Calculated properties

RPBE predicts that Ca6 O4 S1 Se1 (P3̄m1) (remark: doubtful: it includes the strain energy of another functional's geometry) has a formation energy per atom of -2.4 eV per atom.

LDA predicts that Cd8S7Se (P3m1) has a formation energy per atom of -0.7 eV per atom.

r2SCAN predicts that Ge1 Mg2 O6 Si1 (R3) has a formation energy per atom of -2.6 eV per atom.

RPBE gives Li4CoZnIn2 (R3m) (remark: doubtful: it includes the strain energy of another functional's geometry) a formation energy per atom of -0.1 eV per atom.